{"compound": "monoclinic HfO2", "space_group": "P21/c, #14", "system": "tin-for-hafnium substitution next to a tin-for-hafnium substitution (Sn(Hf)–Sn(Hf)), spin-1/2 center with charge +1 and roughly C1 symmetry", "method": "r2SCAN on HSE06 geometries", "spin population summed over all Hf atoms [electrons]": -0.04, "spin population summed over all O atoms [electrons]": 1.05, "spin population summed over all Sn atoms [electrons]": -0.01}